Crystal, System, Method, Remark, Result
amorphous SiO2 with 4.1 OH per 100 Å² of surface, "reaction [C6H4N3]* + Mo(CO)6 → [C6H4N3]Mo(CO)5* + CO at a full inhibitor layer of benzotriazole (bound by benzotriazole + OH* → C6H4N3* + H2O; 2.1 per nm²), less one molecule per cell,, 1.45 nm² supercell, gas pressure 10 Pa", transition-state theory on HSE06-D3(BJ)//r²SCAN+rVV10, "not checked against measurements; from a constrained structure, not a true saddle; one patch of a glass that a learned potential made; the reference layer relaxed to a lower form; the slab has a lower form; with estimated vibrations", log10 of the rate constant from the adsorbed state in s⁻¹ at 250 °C -1.6
"ABC-type thermal ALD of Ir on Ir(111) (A = Ir(Me-amd)(CO)2, B = O2, C = NH3)", "doses: 10 Pa for 2 s then 100 Pa for 10 s then 100 Pa for 10 s, with 5 s purges, Me-amd: N,N'-dimethylacetamidinate", a mean-field microkinetic model on r²SCAN+rVV10//rev-vdW-DF2 (worse than guessing on published processes), "this model missed its lab check; the model has no sink for the precursor's carbon, so any that stays limits growth; unlimited, CVD-like growth from an endless supply of gas, with solid C favoured", net Ir deposition per ALD cycle at 400 °C 36 atoms/nm²
dissociation of cyclo[CCHCHCHCHCH]* into cyclo[CCCHCHCHCH]* and H* on the Si-terminated (112) surface of tetragonal WSi2, -, rev-vdW-DF2, not checked against measurements, ΔE_rxn (species adsorbed separately) 0.18 eV
gaseous Mo(OAc)3⁻, "quintet, anion of: tris(acetato)molybdenum", ωB97X-D3(BJ), -, E_ZPE 4.163 eV